r²SCAN+rVV10 gives La4RhAsTe2 [P2/m] a La 5d electron count per atom (filled states) of 2.0, a La 4f electron count per atom (filled states) of 0.2, a La 4f-band center vs. E_F (occupied states) of -2.22 eV, a Rh 4d electron count per atom (filled states) of 8.4, a Rh 4d-band center vs. E_F (occupied states) of -2.57 eV and an As 4s electron count per atom (filled states) of 1.5.
DFT-r2SCAN gives HfTi5In4 [P4/mmm] an In 5p electron count per atom (filled states) of 2.5 and an In 5p-band center vs. E_F (occupied states) of -3.25 eV.
DFT-r2SCAN gives BaRhIn3 [Pnma] an In 5p electron count per atom (filled states) of 2.2 and an In 5p-band center vs. E_F (occupied states) of -2.65 eV.
DFT-r2SCAN predicts that ZnGa9Al2 [P4/mmm] has an Al 3p electron count per atom (filled states) of 1.9 and an Al 3p-band center vs. E_F (occupied states) of -4.39 eV.
r²SCAN+rVV10 gives C14H14BrNO [P-1] a C 2p electron count per atom (filled states) of 2.8, an occupied C 2p band center relative to the valence band maximum of -5.16 eV, a H 1s electron count per atom (filled states) of 0.6, an occupied H 1s band center relative to the valence band maximum of -5.89 eV, an O 2p electron count per atom (filled states) of 5.0 and an occupied O 2p band center relative to the valence band maximum of -3.59 eV.
r²SCAN+U gives Cs2CrP3O10 [P21/c] a Cs 5p electron count per atom (filled states) of 6.0, an occupied Cs 5p band center relative to the valence band maximum of -6.51 eV, a Cr 3d electron count per atom (filled states) of 4.0, an occupied Cr 3d band center relative to the valence band maximum of -2.11 eV, a P 3p electron count per atom (filled states) of 1.1 and an occupied P 3p band center relative to the valence band maximum of -5.97 eV.
r²SCAN+U+rVV10 gives Cs3CrBr6 [P21/c] a Cs 5p electron count per atom (filled states) of 6.0, an occupied Cs 5p band center relative to the valence band maximum of -6.70 eV, a Cr 3d electron count per atom (filled states) of 4.5, an occupied Cr 3d band center relative to the valence band maximum of -1.90 eV, a Br 4p electron count per atom (filled states) of 5.6 and an occupied Br 4p band center relative to the valence band maximum of -1.12 eV.
r²SCAN+rVV10 gives Rb2CdCl3F [Immm] a F 2p electron count per atom (filled states) of 5.8 and an occupied F 2p band center relative to the valence band maximum of -1.88 eV.
DFT-r2SCAN gives Co3Ga2Ge [Cmmm] a Co 3d electron count per atom (filled states) of 8.0, a Co 3d-band center vs. E_F (occupied states) of -1.88 eV, a Ga 4s electron count per atom (filled states) of 1.0, a Ga 4s-band center vs. E_F (occupied states) of -7.95 eV, a Ga 4p electron count per atom (filled states) of 2.4 and a Ga 4p-band center vs. E_F (occupied states) of -4.80 eV.
r²SCAN+rVV10 gives CsAgSnBr4 [P21/m] a Cs 5p electron count per atom (filled states) of 6.0, an occupied Cs 5p band center relative to the valence band maximum of -7.09 eV, an Ag 4d electron count per atom (filled states) of 9.9, an occupied Ag 4d band center relative to the valence band maximum of -2.20 eV, a Sn 5s electron count per atom (filled states) of 1.9 and an occupied Sn 5s band center relative to the valence band maximum of -4.97 eV.
r²SCAN+U gives Sr2NiF8 [C2/m] a Ni 3d electron count per atom (filled states) of 7.7, an occupied Ni 3d band center relative to the valence band maximum of -4.38 eV, a F 2p electron count per atom (filled states) of 5.6 and an occupied F 2p band center relative to the valence band maximum of -1.84 eV.
r²SCAN+rVV10 gives C12H14N4O4 [Fdd2] a N 2p electron count per atom (filled states) of 3.6 and an occupied N 2p band center relative to the valence band maximum of -4.56 eV.
DFT-r2SCAN gives Y3MnAl3Si2 [P-62m] an Y 4d electron count per atom (filled states) of 2.3, an Y 4d-band center vs. E_F (occupied states) of -2.52 eV, a Mn 3d electron count per atom (filled states) of 5.7, a Mn 3d-band center vs. E_F (occupied states) of -2.79 eV, an Al 3p electron count per atom (filled states) of 2.3 and an Al 3p-band center vs. E_F (occupied states) of -3.28 eV.
DFT-r2SCAN predicts that Hf4GeSi [I422] has a Si 3p electron count per atom (filled states) of 3.0 and a Si 3p-band center vs. E_F (occupied states) of -3.26 eV.
r²SCAN+U predicts that K3CaPu2O6 [C2/m] has an O 2p electron count per atom (filled states) of 5.0 and an O 2p-band center vs. E_F (occupied states) of -3.96 eV.
r²SCAN+rVV10 gives C22H20N6O10Zn [P-1] a N 2p electron count per atom (filled states) of 3.6, an occupied N 2p band center relative to the valence band maximum of -5.01 eV, a H 1s electron count per atom (filled states) of 0.6 and an occupied H 1s band center relative to the valence band maximum of -6.74 eV.